{"formula": "Pmmm KAuO2(010) on Pnnm FeSe2(101)", "xc": "r2SCAN+rVV10", "work of interfacial separation [J m-2]": 0.29, "shortest nearest-neighbor distance across the interface [angstrom]": 3.35, "interface dipole [eV]": -1.52}
{"formula": "R-3m Sb(0001) on Ibam SiSe2(100)", "xc": "r2SCAN+rVV10", "shortest nearest-neighbor distance across the interface [angstrom]": 3.64, "interface dipole [eV]": 0.16}
{"formula": "As-doped type-A NiSi2/Si(111) interface (As on Si site)", "case": "0.49×10¹⁴ per cm²", "xc": "r2SCAN", "remark": "the Fermi level reaches a band edge; an idealized interface; this method failed its lab check", "n-type SBH modulation by the interfacial dopant, relative to the undoped contact [eV]": -0.15}
{"formula": "hexagonal Hf5Al3N(0001) contact to InSe(0001) (P63/mmc)", "xc": "r2SCAN+rVV10 with HSE06 band edges", "remark": "this method failed a lab check: a barrier's change between two metals on one substrate", "electron injection barrier [eV]": 0.55, "hole injection barrier [eV]": 0.57}
{"formula": "Heusler Co2MnSn(100)/tetragonal ThOSe(001) junction", "xc": "r2SCAN+rVV10", "shortest nearest-neighbor distance across the interface [angstrom]": 2.34, "interface dipole [eV]": -0.62}
{"formula": "Zr3Fe/amorphous ZrO2", "xc": "r2SCAN", "remark": "a learned potential made the glass", "separated-electrode WF [eV]": 3.513, "unrelaxed W_sep [J m-2]": 3.796}
{"formula": "fcc Au(100)/orthorhombic PbZrO3(001) junction", "xc": "r2SCAN+rVV10", "shortest nearest-neighbor distance across the interface [angstrom]": 2.28, "interface dipole [eV]": 1.30}
{"formula": "β-Al1.5In0.25Ga0.25O3/β-Al0.75Ga1.25O3 on β-Ga2O3(−201)", "xc": "a dielectric-dependent hybrid + spin-orbit coupling", "remark": "this method failed a lab check: barrier for holes", "hole barrier from β-Al1.5In0.25Ga0.25O3 into β-Al0.75Ga1.25O3 [eV]": -0.078}
{"formula": "Fm-3m MnO(100) on F-43m InP(110)", "xc": "r2SCAN+rVV10 with HSE06 band edges", "hole barrier from MnO into InP [eV]": 0.13, "electron barrier from InP into MnO [eV]": 1.76}
{"formula": "Cr(110) in contact with Ta2O5(111)", "xc": "r2SCAN+rVV10", "remark": "this method failed a lab check: a work of adhesion's change between two substrates", "work of separation (WoS) [J m-2]": 1.86, "Wad (capped at 2γ_metal) [J m-2]": 1.86, "wetting angle θ [degrees]": 114}
{"formula": "orthorhombic SrNbO3(100)/perovskite GdScO3(001) junction", "xc": "r2SCAN+rVV10", "shortest nearest-neighbor distance across the interface [angstrom]": 2.07, "interface dipole [eV]": 0.22}
{"formula": "V/3C-SiC(001) interface", "xc": "r2SCAN with HSE06 band edges", "remark": "this method failed its lab check", "electron injection barrier [eV]": 0.00, "hole injection barrier [eV]": 2.22}